Calculated properties

compound & space group & system & theory & calculated energy band gap [eV] \\
\hline
In3Ga3PSb5 & Pmm2 & -1.2% biaxial strain in the (001) plane & HSE & 0.00 \\